{"formula": "hexagonal AgAlO2", "sg": "P6_3/mmc", "case": "+2.25% shear strain between [0001] and [11-20]", "xc": "PBEsol+D3(BJ)", "CBM effective mass [m_0]": 0.49}
{"formula": "C4H8N2O2Se", "sg": "P-1", "case": "-1% biaxial strain in the (010) plane", "xc": "HSE06+D3", "remark": "doubtful: the cell may not be fully relaxed", "CBM effective mass [m_0]": 3.42}
{"formula": "trigonal ordered Mg0.5Zn0.5S", "sg": "P3m1", "xc": "DFT-HSE06", "CBM effective mass [m_0]": 0.22}
{"formula": "monoclinic MgSn2I6", "sg": "C2/m", "xc": "DFT-HSE06", "CBM effective mass [m_0]": 0.42}